Computed values

Nb6WC2O5 (#156)
functional: DFT (PBE)
calculated band gap: 0.0 eV